rhombohedral Al3As3In2P2 (space group R3m) | GFN1-xTB (tight binding) | cell volume per atom 23.4 Å³ per atom